gas-phase dissociative electron attachment e⁻ + VCl3(NHMe) → VCl2(NHMe)⁻ + Cl
functional: r²SCAN-D4//ωB97X-D3(BJ)
remark: not checked against measurements
thermochemical threshold at 0 K: 2.16 eV

dissociative electron capture by gaseous SnH3Cl to give SnH2Cl⁻ and atomic hydrogen
functional: CCSD(T)//ωB97X-D3(BJ)
remark: not checked against measurements
thermochemical threshold at 0 K: 0.59 eV

gas-phase dissociative ionization e⁻ + ZnMe(OMe) → ZnMe⁺ + OCH3 + 2 e⁻
functional: B2GP-PLYP-D3(BJ)//ωB97X-D3(BJ)
remark: not checked against measurements
thermochemical threshold at 0 K: 10.97 eV

the gas-phase dissociative electron attachment e⁻ + HfCl3(NMe2) → HfCl2(NMe2) + Cl⁻
functional: r²SCAN-D4//ωB97X-D3(BJ)
remark: not checked against measurements
thermochemical threshold at 0 K: 1.72 eV

the gas-phase dissociative electron attachment e⁻ + SiH(OEt) → Si(OEt)⁻ + H
functional: CCSD(T)//ωB97X-D3(BJ)
remark: not checked against measurements
thermochemical threshold at 0 K: 2.74 eV

the gas-phase dissociative electron attachment e⁻ + RuCl2 → RuCl⁻ + Cl
functional: CCSD(T)//ωB97X-D3(BJ)
remark: not checked against measurements
thermochemical threshold at 0 K: 2.48 eV

gas-phase dissociative ionization e⁻ + GeMe(CF3) → Ge(CF3)⁺ (rearranged) + CH3 + 2 e⁻
functional: r²SCAN-D4//ωB97X-D3(BJ)
remark: not checked against measurements
thermochemical threshold at 0 K: 10.00 eV

the gas-phase dissociative electron attachment e⁻ + HfCl(NH2)2 → HfCl(NH2)⁻ + NH2
functional: ωB97M-V//ωB97X-D3(BJ)
remark: not checked against measurements
thermochemical threshold at 0 K: 3.72 eV

dissociative attachment process e + TiH2Cl2 → H⁻ + TiHCl2 in the gas phase
functional: B2GP-PLYP-D3(BJ)//ωB97X-D3(BJ)
remark: not checked against measurements
thermochemical threshold at 0 K: 1.70 eV

gas-phase dissociative ionization e⁻ + Cu(nacnac)(NH3) → Cu(NH3)⁺ + nacnac + 2 e⁻, nacnac: N,N'-dimethyl-2,4-pentanediiminato
functional: B2GP-PLYP-D3(BJ)//ωB97X-D3(BJ)
remark: not checked against measurements; spin-contaminated
thermochemical threshold at 0 K: 9.81 eV

gas-phase dissociative electron attachment e⁻ + HfCl3(dmp) → HfCl2(dmp)⁻ + Cl, dmp: 3-dimethylaminopropyl
functional: ωB97M-V//ωB97X-D3(BJ)
remark: not checked against measurements
thermochemical threshold at 0 K: 4.85 eV

gas-phase dissociative ionization e⁻ + GeMeF2 → GeMeF⁺ + F + 2 e⁻
functional: r²SCAN-D4//ωB97X-D3(BJ)
remark: not checked against measurements
thermochemical threshold at 0 K: 12.94 eV

the gas-phase dissociative electron attachment e⁻ + WOCl4(OMe2) → WOCl3(OMe2) + Cl⁻
functional: PBE0-D3(BJ)//ωB97X-D3(BJ)
remark: not checked against measurements
thermochemical threshold at 0 K: -0.89 eV

gas-phase reaction e + Mo(CO)(PF3) → PF3⁺ + Mo(CO) + 2e
functional: PBE0-D3(BJ)//ωB97X-D3(BJ)
remark: not checked against measurements; a ground state's spin is unsure
thermochemical threshold at 0 K: 12.74 eV

dissociative attachment process e + IrO2F2 → F⁻ + IrO2F in the gas phase
functional: ωB97M-V//ωB97X-D3(BJ)
remark: not checked against measurements
thermochemical threshold at 0 K: -1.22 eV

gas-phase dissociative ionization e⁻ + Ni(CO)2(PMe3) → Ni(CO)(PMe3)⁺ + CO + 2 e⁻
functional: PBE0-D3(BJ)//ωB97X-D3(BJ)
remark: not checked against measurements; the double hybrid and the other functionals disagree
thermochemical threshold at 0 K: 7.60 eV

gas-phase dissociative ionization e⁻ + GaEt2 → GaEt + C2H5⁺ + 2 e⁻
functional: ωB97M-V//ωB97X-D3(BJ)
remark: not checked against measurements
thermochemical threshold at 0 K: 9.19 eV

gas-phase dissociative ionization e⁻ + SnCl3(NHtBu) → SnCl2(NHtBu)⁺ + Cl + 2 e⁻
functional: B2GP-PLYP-D3(BJ)//ωB97X-D3(BJ)
remark: not checked against measurements
thermochemical threshold at 0 K: 11.16 eV

gas-phase dissociative electron attachment e⁻ + i-C3F7OCH3 → i-C3F7 + OCH3⁻, parent molecule: heptafluoroisopropyl methyl ether
functional: B2GP-PLYP-D3(BJ)//ωB97X-D3(BJ)
remark: not checked against measurements
thermochemical threshold at 0 K: 2.34 eV

the gas-phase dissociative ionization e⁻ + Te(SiH3) → Te⁺ + SiH3 + 2 e⁻
functional: PBE0-D3(BJ)//ωB97X-D3(BJ)
remark: not checked against measurements
thermochemical threshold at 0 K: 11.68 eV

gas-phase dissociative ionization e⁻ + GeH2(NMe2)2 → GeH(NMe2)2 + H⁺ + 2 e⁻
functional: r²SCAN-D4//ωB97X-D3(BJ)
remark: not checked against measurements
thermochemical threshold at 0 K: 16.80 eV

gas-phase dissociative electron attachment e⁻ + GaCpCl2 → GaCpCl⁻ (rearranged) + Cl
functional: B2GP-PLYP-D3(BJ)//ωB97X-D3(BJ)
remark: not checked against measurements
thermochemical threshold at 0 K: 1.27 eV

polar dissociation of an isolated CFBr molecule to CBr⁺ and F⁻ by electron impact
functional: ωB97M-V//ωB97X-D3(BJ)
remark: not checked against measurements
thermochemical threshold at 0 K: 10.42 eV

gas-phase ion-pair formation e⁻ + BCl2(NHMe) → BCl2⁻ + NHMe⁺ (rearranged) + e⁻
functional: B2GP-PLYP-D3(BJ)//ωB97X-D3(BJ)
remark: not checked against measurements
thermochemical threshold at 0 K: 10.30 eV

gas-phase ion-pair formation e⁻ + SiH(NEt2) → Si(NEt2)⁺ + H⁻ + e⁻
functional: r²SCAN-D4//ωB97X-D3(BJ)
remark: not checked against measurements
thermochemical threshold at 0 K: 8.58 eV

gas-phase dipolar dissociation e⁻ + HSCH2CH2SH → CH2SH⁺ + CH2SH⁻ + e⁻, parent molecule: 1,2-ethanedithiol
functional: B2GP-PLYP-D3(BJ)//ωB97X-D3(BJ)
remark: not checked against measurements
thermochemical threshold at 0 K: 10.26 eV

dissociative electron capture by gaseous MoCl2(OH) to give MoCl(OH)⁻ and atomic chlorine
functional: B2GP-PLYP-D3(BJ)//ωB97X-D3(BJ)
remark: not checked against measurements
thermochemical threshold at 0 K: 2.72 eV

gas-phase dissociative ionization e⁻ + RuCp(allyl) → RuCp + allyl⁺ + 2 e⁻
functional: PBE0-D3(BJ)//ωB97X-D3(BJ)
remark: not checked against measurements
thermochemical threshold at 0 K: 11.99 eV

the gas-phase dissociative electron attachment e⁻ + SnH3(NEt2) → SnH3⁻ + NEt2
functional: r²SCAN-D4//ωB97X-D3(BJ)
remark: not checked against measurements
thermochemical threshold at 0 K: 0.38 eV

gas-phase dissociative electron attachment e⁻ + HfCl3(OtBu) → HfCl2(OtBu)⁻ + Cl
functional: PBE0-D3(BJ)//ωB97X-D3(BJ)
remark: not checked against measurements
thermochemical threshold at 0 K: 4.45 eV

the gas-phase ion-pair formation e⁻ + SnCl3(NH2) → SnCl3⁻ + NH2⁺ + e⁻
functional: PBE0-D3(BJ)//ωB97X-D3(BJ)
remark: not checked against measurements
thermochemical threshold at 0 K: 9.99 eV

dissociative ionization of gaseous YOCl into YCl + O⁺ + 2 e⁻ by electron impact
functional: r²SCAN-D4//ωB97X-D3(BJ)
remark: not checked against measurements
thermochemical threshold at 0 K: 20.82 eV